Calculated properties

clean Si0.25Ge0.75(001)-2×1, band of the wag of AsH2 bonded to Si (one mode per cell) at the reacting site after the step AsH3(g) → AsH2* + H* (at the two atoms of one dimer (bare Si and bare Si)), 2.5 nm² cell by rev-vdW-DF2 (remark: the product may have lower forms) → harmonic frequency ω 571 cm⁻¹
sinoite (Si$_2$N$_2$O), P–P complex (P$_{\mathrm{Si}}$–P$_{\mathrm{Si}}$), charge 0, C1 symmetry, local vibrational mode: the highest of 2, mainly a stretch of N-P by PBEsol at r2SCAN's lattice (remark: its lab check passed, but had no case like this) → harmonic frequency ω 1279 cm⁻¹
bare Ru(0001) surface, band of the Ru-C stretch of CH bonded to two C and Ru (mixed with the skeletal bend at CH bonded to two C and Ru; one mode per cell) at the reacting site before the step C5H5* + H* → CpH (earlier: CpH dissociates at a bond to H), A$_{cell}$ = 1.0 nm² by DFT (PBEsol) (remark: such values missed their lab check in r2SCAN+rVV10) → harmonic frequency ω 409 cm⁻¹
C (Fd-3m), B on C's site next to interstitial C, charge 0, C1 but nearly Cs symmetry, local vibrational mode: the 2nd highest of 2, mainly a stretch of C-C by r2SCAN meta-GGA → harmonic frequency ω 1533 cm⁻¹, harmonic frequency with ¹³C substituted for ¹²C at the defect C atom 1521 cm⁻¹, harmonic vibrational frequency with carbon-13 substituted for carbon-12 at a neighboring site 1.35 Å from the defect's carbon atom 1504 cm⁻¹